At the DFT-r2SCAN level, P on the Si site (next to 2 Ge and 2 Si) in Sn5Ge3Si4 (Pm) (1 out of 8) shows a lattice constant a of 7.311 Å, a lattice constant b of 4.251 Å, a lattice constant c of 10.24 Å, a mean distance from the doped site to its 4 nearest neighbours of 2.459 Å and a change in volume per atom of 0.155 %.

At the DFT-HSE06 level, titanium orthosilicate (P21/c) shows a lattice constant a of 5.194 Å, a lattice constant b of 4.380 Å, a lattice constant c of 5.153 Å, a density of 4.321 g/cm³, a mean distance to the nearest neighbour of 1.792 Å and a β of the conventional cell of 113.4 °.